First-principles data

According to HSE06 hybrid DFT, CoMo5Ti2 (#47) has a formation energy per atom of -0.1 eV atom⁻¹.
At the DFT-LDA level, Co3PtNbTa (#160) (remark: doubtful: it includes the strain energy of another functional's geometry) shows a formation energy per atom of -0.3 eV atom⁻¹.
At the HSE06 hybrid DFT level, SnCuSiP3 (#8) (remark: doubtful: it includes the strain energy of another functional's geometry) shows a formation energy per atom of -0.1 eV atom⁻¹.
According to r2SCAN meta-GGA, Bi2TeO6 (Cmce) has a formation energy per atom of -1.3 eV atom⁻¹.
According to DFT (PBEsol), MgHg3Se2Te2 (#160) has a formation energy per atom of -0.4 eV atom⁻¹.
According to DFT (PBEsol), HgLi2SiS3Se (#8) (Cm site ordering, fraction of unlike pairs = 50%) has a formation energy per atom of -0.8 eV atom⁻¹.
At the DFT (PBEsol) level, CrGe2 (#180) (remark: doubtful: it includes the strain energy of another functional's geometry) shows a formation energy per atom of 0.0 eV atom⁻¹.
According to SevenNet-l3i5 (machine-learned potential), SnNiPt3Cu3 (#38) has a formation energy per atom of -0.2 eV atom⁻¹.